First-principles data

crystal, space group, method, width of hyperbolic range [eV], mean interband ε2 from 800 to 2500 nm
CaLaPd5P2, P4/mmm, r2SCAN meta-GGA, 0.00, 36
orthorhombic BaAg3, No. 62, r2SCAN meta-GGA, 0.00, 31
trigonal CaCu8Sn3, No. 156, r2SCAN meta-GGA, 0.00, 67
TiNb4Mo3, Pmmm, r2SCAN meta-GGA, 0.00, 54
TiPd5Ag2, I4/mmm, r2SCAN meta-GGA, 0.00, 49
tetragonal Mg5PdSn, No. 123, r2SCAN meta-GGA, 0.00, 30
Mg5Pd2Zn5, Immm, r2SCAN meta-GGA, 0.00, 45
CaAu4Al2, I4/mmm, r2SCAN meta-GGA, 0.00, 41